Simulation summary

With DFT-r2SCAN, we obtain for LiEu2CuN2 in P42/mnm a maximum local magnetic moment of 6.57 μ_B, a magnetization of 1.67 T, a magnitude of the spin polarisation of the Fermi-level density of states of 91 % and a lowest energy among non-FM spin configurations, referenced to FM of 28 meV per magnetic atom.

With r²SCAN+U, we obtain for CeGdSc2O6 in Pmc21 (remark: the magnetic order is undecided) a maximum local magnetic moment of 6.86 μ_B, a magnetization of 0.00 T and a lowest energy among non-FM spin configurations, referenced to FM of 0.0 meV per magnetic atom.

With DFT-r2SCAN, we obtain for Fe2MnSiN4 in C2 a maximum local magnetic moment of 3.58 μ_B and a magnetization of 0.00 T.

With r²SCAN+U, we obtain for Mn5CCl6 in F-43m (remark: the magnetic order is undecided) a maximum local magnetic moment of 4.53 μ_B and a magnetization of 0.19 T.